Simulation summary

According to HSEsol, the (010) surface of Ti4Ni2P3 [Amm2] (21.4 Å film) has an electronic DOS in a window of about ±0.2 eV centered on the Fermi energy of 0.383 states/eV per atom.
According to r²SCAN, Ir₃Si₂ [P3̄m1] has an electronic DOS in a window of about ±0.2 eV centered on the Fermi energy of 0.190 states/eV per atom.